According to AM05, orthorhombic Ti$_3$Mg$_5$ (Pmmm) has a total magnetic moment per atom of 0.1 μB/atom.
According to HSEsol, tetragonal UOS (uranium(IV) oxysulfide) (P4/nmm) has a total magnetic moment per atom of 0.7 μB/atom.
At the DFT (PBEsol) level, trigonal Ti$_2$MnF$_9$ (P$\bar{3}$m1) shows a total magnetic moment per atom of 0.5 μB/atom.
At the DFT (PBEsol) level, orthorhombic MgVO$_3$ (Cmcm) shows a total magnetic moment per atom of 0.2 μB/atom.
At the PBEsol+SOC level, URu3B2 (P6/mmm) shows a total magnetic moment per atom of 0.2 μB/atom.
According to DFT (PBEsol), rhombohedral Sc$_2$MnMoO$_6$ (R3) (remark: doubtful) has a total magnetic moment per atom of 0.3 μB/atom.
According to BEEF-vdW, tetragonal MnCu$_2$Zn (P4/mmm) (-0.5% (001) biaxial strain) has a total magnetic moment per atom of 0.0 μB/atom.
According to HSE06 hybrid DFT, Mn2Ag5Ga (Pbam) (remark: not the ground state) has a total magnetic moment per atom of 1.1 μB/atom.
According to MS0, tetragonal Fe$_7$Sn (I4/mmm) (in the Fe$_7$Ge lattice) has a total magnetic moment per atom of 2.2 μB/atom.
At the HSE06 hybrid DFT level, Ba2VO3H (Immm) shows a total magnetic moment per atom of 0.0 μB/atom.
According to r2SCAN meta-GGA, tetragonal Ti$_3$MoRu$_3$Co (P4mm) ((100) in-plane biaxial strain of +3%, no out-of-plane cell relaxation) has a total magnetic moment per atom of 0.3 μB/atom.
At the mBEEF level, trigonal Mn$_2$Rh$_3$Sb (P$\bar{3}$m1) (+1.5% (0001) biaxial strain) shows a total magnetic moment per atom of 1.7 μB/atom.